Computed values

HfO2 in #29, H_O (4-fold site), 12.5% H / HSE06 / calculated maximum gap around the Fermi energy: 3.422 eV / calculated energy gap between occupied and unoccupied states: 0.911 eV / M_tot per cell: 1 μB / maximum atom-resolved spin moment: 0.088 μB [measured: undoped HfO2 (phase not stated): band gap 5.5 eV (approximate)]
Sr2ZnNAs in #11, (010)-oriented surface, 8.0 Å film / MS-PBEl / ionization potential (IP): 3.39 eV
In2GaAl3Sb6 in P3m1, neutral Ga interstitial, 36-atom cell, from the pure elements / HSE06 (remark: doubtful: it includes the strain energy of another functional's geometry) / E_form: 2.16 eV
Nb4ZnC2P in P-6m2 / TASK / DOS near EF (about ±0.4 eV): 0.294 states/eV per atom
β1-K2UF6, (10-10)-oriented surface, 5.7 Å film / HISS / net magnetization: 0.22 μ_B/atom
2H-MoS2 in P63/mmc, Si substituting for S, 1 in 16 / r2SCAN+D3(BJ) / a: 3.192 Å / c-axis lattice parameter: 12.11 Å / average nearest-neighbor distance at the 3-coordinate dopant site: 2.400 Å / per-atom volume change ΔV/V0: -0.446 %
α-CV2, (110)-oriented surface, 3.5 Å film / HSEsol / work function: 3.53 eV
HfZr3Sb2P2 in #8 / PBEsol / DOS near EF (about ±0.4 eV): 0.298 states/eV per atom
Ca3Zn2Ga in #123, (110)-oriented surface, 10.2 Å film / r2SCAN (remark: doubtful) / DOS near EF (about ±0.2 eV): 0.513 states/eV per atom
YNi2Al2 in #139 / PET-OMat-S (machine-learned potential) / C44: 33.26 GPa / Poisson's ratio from the Hill-averaged bulk and shear moduli: 0.371 / longitudinal sound velocity vl (polycrystalline): 5.226 km s⁻¹ / vt (polycrystal): 2.364 km s⁻¹ / Debye temperature (elastic): 312.1 K
hexagonal La2O3 in #164 / RS-DDH / calculated maximum gap around the Fermi energy: 5.762 eV / calculated energy gap between occupied and unoccupied states: 5.762 eV [measured: band gap 6.0 eV]
Fe3Al2Si in #194, (10-10)-oriented surface, 12.4 Å film / PBEsol / DOS near EF (about ±0.2 eV): 0.653 states/eV per atom / spin polarization near the Fermi level: -43.03 % / maximum atom-resolved spin moment: 2.053 μB